crystal	case	functional	remark	result
O vacancy with 2 N in place of 2 O beside it near the interface of Al2O3 on GaN(0001)	depth 0.8 Å in a-Al₂O₃ from interface 1 with the Ga face (0001) of GaN	DFT (r2SCAN)	one site in one model; one charge is only metastable; the defect moves or rebonds away from this site; includes a wider rearrangement of the stack; its depth differs with its charge; the same calculation in HSE06 missed its lab check	trap energy ET − EV for the 0/-1 transition, with respect to the GaN valence band 4.79 eV; trap energy ET − EV for the 0/-2 transition, with respect to the GaN valence band 3.39 eV
rearranged configuration of F- and NH-bearing amorphous Si₃N₄	one impact of a neutral 25 eV Br atom, straight down the normal, aimed 1.77 Å off the H atom sitting 0.7 Å above the top and 1.30 Å off the N atom at the top, slab at 0 K, depth measured downward from the host's highest atom, negative above	r2SCAN molecular dynamics	one trajectory, not a mean; a learned potential made the glass	kinetic energy of the impinging particle at a simulation time of 47.3 fs 8.08 eV; kinetic energy of the impinging particle at a simulation time of 67.6 fs 1.62 eV; kinetic energy of the impinging particle at a simulation time of 148 fs 0.94 eV; kinetic energy of the impinging particle at a simulation time of 269.7 fs 0.54 eV; kinetic energy of the impinging particle at a simulation time of 390.7 fs 0.49 eV; kinetic energy of the impinging particle at a simulation time of 470.8 fs 0.23 eV